Calculated properties

Formula & Space group & System & Functional & Remark & Result \\
\hline
HgCdMgSe$_3$ & C222$_1$ & - & PBEsol+D3(BJ) & - & formation energy from the elements -0.61 eV per atom \\
In$_2$Mo$_2$C & P6$_3$/mmc & +2% (0001) biaxial strain & BEEF-vdW & - & atomic volume 17.6 A^3/atom \\
AgNi$_4$Pd & F$\bar{4}$3m & - & SevenNet-l3i5 (machine-learned potential) & - & formation energy from the elements 0.09 eV per atom \\
Rh$_4$Hf$_4$Sb$_3$As & P$\bar{4}$3m & - & PBEsol & - & min. optical phonon freq. at Γ (imag. as negative) 104.7 cm⁻¹ \\
CdPd$_7$ & Fm$\bar{3}$m & biaxially strained by +2.4% in the (110) plane, cell otherwise fixed & r2SCAN & - & average distance from each atom to its closest neighbor 2.790 Å; shortest Cd–neighbor distance in the first coordination shell 2.790 Å; longest Cd–X distance (X = first-shell neighbor) 2.857 Å \\
Zn$_2$NiCoSc$_2$ & Pmna & - & PBEsol & - & mean density of states in a window of roughly ±0.4 eV centred on E$_F$ 0.795 states/eV per atom; energy per atom referenced to the Pmma atomic arrangement -0.618 meV atom⁻¹ \\
C$_4$N$_5$O$_3$ & P$\bar{1}$ & at p = 4.5 GPa & r2SCAN+D3(BJ) & - & unit-cell edge length a 3.763 Å; unit-cell parameter b 7.436 Å; lattice parameter c 9.062 Å; ρ 2.310 g/cm^3; average distance from each atom to its closest neighbor 1.318 Å; mean distance d$_{avg}$ of the 2 nearest atoms from the O site 1.360 Å \\
ordered GaAs$_{0.4}$Sb$_{0.6}$ & I$\bar{4}$m2 & - & PBEsol & - & atomic volume 26.1 A^3/atom \\
AuMn$_4$Tb & F$\bar{4}$3m & - & HSE06 & not the ground state & mean density of states in a window of roughly ±0.2 eV centred on E$_F$ 0.309 states/eV per atom; spin polarisation near the Fermi level -1.86 %; highest spin magnetic moment among all atomic sites 5.807 μ_B \\
rock salt titanium(III) nitride & - & - & LDA & without LO-TO splitting & highest optical phonon frequency at Γ 550 cm⁻¹ \\
Ir3RuO8 & R-3 & - & r2SCAN & - & formation energy from the elements -0.94 eV per atom \\
SbSe & Imm2 & -4.5% (010) biaxial strain & rev-vdW-DF2 & - & mean density of states in a window of roughly ±0.2 eV centred on E$_F$ 0.122 states/eV per atom; strain energy E$_s$ 52.69 meV atom⁻¹; mean in-plane stress (negative in compression) -7.034 GPa \\